Computed values

| Crystal | Symmetry | Method | Remark | Result |
|---|---|---|---|---|
| tetragonal CrPd₄ | I4/m, #87 | MACE-MPA-0 (machine-learned potential) | not the ground state | C44 83.83 GPa; Poisson's ratio (Hill) 0.334; polycrystalline longitudinal elastic wave velocity vl 4.645 km/s; shear sound speed (polycrystalline) 2.317 km/s; θD from elastic constants 312.4 K |
| Sc2Mn3Fe | R-3m | SevenNet-0 (machine-learned potential) | - | C44 46.85 GPa; Poisson's ratio (Hill) 0.368; polycrystalline longitudinal elastic wave velocity vl 5.912 km/s; shear sound speed (polycrystalline) 2.705 km/s; θD from elastic constants 377.7 K |
| tetragonal Zr₅Nb₃ | P4/mmm, #123 | PET-OMAD-S (machine-learned potential) | - | C44 13.28 GPa; Poisson's ratio (Hill) 0.446; polycrystalline longitudinal elastic wave velocity vl 3.704 km/s; shear sound speed (polycrystalline) 1.155 km/s; θD from elastic constants 143.9 K |
| rhombohedral ordered In₀.₂₅Al₀.₇₅Sb₀.₇₅As₀.₂₅ | R3m, #160 | PET-OMat-S (machine-learned potential) | - | C44 23.13 GPa; Poisson's ratio (Hill) 0.273; empirical-model Hv 3.846 GPa; polycrystalline longitudinal elastic wave velocity vl 4.304 km/s; shear sound speed (polycrystalline) 2.404 km/s; θD from elastic constants 256.6 K |
| rhombohedral ordered Cd₀.₇₅Zn₀.₂₅Se₀.₅Te₀.₅ | R3m, #160 | PET-OMat-S (machine-learned potential) | - | C44 13.39 GPa; Poisson's ratio (Hill) 0.331; polycrystalline longitudinal elastic wave velocity vl 3.362 km/s; shear sound speed (polycrystalline) 1.692 km/s; θD from elastic constants 179.1 K |
| tetragonal Au₅AgSi | P4/mmm, #123 | DFT (PBEsol) | - | C44 40.47 GPa; Poisson's ratio (Hill) 0.395; polycrystalline longitudinal elastic wave velocity vl 3.567 km/s; shear sound speed (polycrystalline) 1.484 km/s; θD from elastic constants 193.9 K |
| InPdCu2Sn8 | I4/mmm | MACE-MPA-0 (machine-learned potential) | - | C44 4.68 GPa; Poisson's ratio (Hill) 0.435; polycrystalline longitudinal elastic wave velocity vl 3.113 km/s; shear sound speed (polycrystalline) 1.057 km/s; θD from elastic constants 121.9 K |
| tetragonal ScHfZr₂ | P4/mmm, #123 | PET-OMat-S (machine-learned potential) | - | C44 42.83 GPa; Poisson's ratio (Hill) 0.311; polycrystalline longitudinal elastic wave velocity vl 4.080 km/s; shear sound speed (polycrystalline) 2.137 km/s; θD from elastic constants 250.0 K |
| tetragonal NaCd₂GaSe₄ | I-42m, #121 | PET-MAD-S 1.6 (machine-learned potential) | - | C44 18.73 GPa; highest Gamma-point phonon wavenumber of the calculated cell 238.3 cm^-1; Poisson's ratio (Hill) 0.363; polycrystalline longitudinal elastic wave velocity vl 3.471 km/s; shear sound speed (polycrystalline) 1.608 km/s; θD from elastic constants 178.0 K |
| hexagonal Zr₃PtAl₃Si₂ | P-62m, #189 | PET-OMat-S (machine-learned potential) | - | C44 82.13 GPa; Poisson's ratio (Hill) 0.333; polycrystalline longitudinal elastic wave velocity vl 5.604 km/s; shear sound speed (polycrystalline) 2.804 km/s; θD from elastic constants 362.7 K |
| CsRb2Au3Sb2 | R-3m | PET-OMAD-S+D3(BJ) (machine-learned potential) | - | C44 11.28 GPa; Poisson's ratio (Hill) 0.320; polycrystalline longitudinal elastic wave velocity vl 2.292 km/s; shear sound speed (polycrystalline) 1.179 km/s; θD from elastic constants 126.8 K |
| rhombohedral Y₂SbSe | R-3m, #166 | PET-OMat-S (machine-learned potential) | - | C44 52.82 GPa; Poisson's ratio (Hill) 0.284; polycrystalline longitudinal elastic wave velocity vl 4.406 km/s; shear sound speed (polycrystalline) 2.418 km/s; θD from elastic constants 267.7 K |
| NaLi3Te2 | P-4m2 | PET-MAD-S 1.6+D3(BJ) (machine-learned potential) | - | C44 14.16 GPa; Poisson's ratio (Hill) 0.269; polycrystalline longitudinal elastic wave velocity vl 3.697 km/s; shear sound speed (polycrystalline) 2.078 km/s; θD from elastic constants 237.2 K |
| trigonal ZnNbF₆ | P312, #149 | SevenNet-l3i5 (machine-learned potential) | - | C44 30.74 GPa; Poisson's ratio (Hill) 0.303; polycrystalline longitudinal elastic wave velocity vl 3.869 km/s; shear sound speed (polycrystalline) 2.058 km/s; θD from elastic constants 283.5 K |
| tetragonal Ti₂MoAl | P4₂/mmc, #131 | PET-OMAD-S (machine-learned potential) | - | C44 49.33 GPa; Poisson's ratio (Hill) 0.311; polycrystalline longitudinal elastic wave velocity vl 6.125 km/s; shear sound speed (polycrystalline) 3.205 km/s; θD from elastic constants 428.2 K |
| SrGaAs | P3m1 | PET-OMat-S+D3(BJ) (machine-learned potential) | - | C44 39.78 GPa; Poisson's ratio (Hill) 0.250; polycrystalline longitudinal elastic wave velocity vl 3.901 km/s; shear sound speed (polycrystalline) 2.252 km/s; θD from elastic constants 253.4 K |
| tetragonal OsSi₂ | P4/mmm, #123 | SevenNet-l3i5 (machine-learned potential) | - | C44 47.21 GPa; Poisson's ratio (Hill) 0.341; polycrystalline longitudinal elastic wave velocity vl 5.132 km/s; shear sound speed (polycrystalline) 2.520 km/s; θD from elastic constants 343.9 K |
| tetragonal Pd₄Pt₄Ag | I4/mmm, #139 | SevenNet-l3i5 (machine-learned potential) | - | C44 82.00 GPa; highest Gamma-point phonon wavenumber of the calculated cell 173.7 cm^-1; energy relative to the composition-weighted average of Pt₈Ag and Pd₈Ag in their I4/mmm forms -33.50 meV/atom; Poisson's ratio (Hill) 0.379; polycrystalline longitudinal elastic wave velocity vl 4.167 km/s; shear sound speed (polycrystalline) 1.839 km/s |
| BaCdCO3F2 | P63/m | SevenNet-0 (machine-learned potential) | - | C44 15.90 GPa; Poisson's ratio (Hill) 0.315; polycrystalline longitudinal elastic wave velocity vl 3.800 km/s; shear sound speed (polycrystalline) 1.975 km/s; θD from elastic constants 272.4 K |
| FeInF6 | R-3 | MACE-MPA-0 (machine-learned potential) | not the ground state | C44 40.04 GPa; Poisson's ratio (Hill) 0.031; polycrystalline longitudinal elastic wave velocity vl 4.071 km/s; shear sound speed (polycrystalline) 2.833 km/s; θD from elastic constants 366.5 K |
| BaGeF6 | R-3 | PET-MAD-S 1.6 (machine-learned potential) | - | C44 16.29 GPa; Poisson's ratio (Hill) 0.330; polycrystalline longitudinal elastic wave velocity vl 2.636 km/s; shear sound speed (polycrystalline) 1.328 km/s; θD from elastic constants 179.8 K |
| Nb2MoPt | Fm-3m | DFT (PBEsol) | - | C44 94.87 GPa; Poisson's ratio (Hill) 0.399 |
| tetragonal MgLa₂YN | P4/mmm, #123 | SevenNet-l3i5 (machine-learned potential) | - | C44 23.68 GPa; Poisson's ratio (Hill) 0.332; polycrystalline longitudinal elastic wave velocity vl 3.814 km/s; shear sound speed (polycrystalline) 1.915 km/s; θD from elastic constants 216.6 K |
| tetragonal MnNi₄ | I4/m, #87 | MACE-MPA-0 (machine-learned potential) | - | C44 117.9 GPa; Poisson's ratio (Hill) 0.293; polycrystalline longitudinal elastic wave velocity vl 5.758 km/s; shear sound speed (polycrystalline) 3.117 km/s; θD from elastic constants 461.0 K |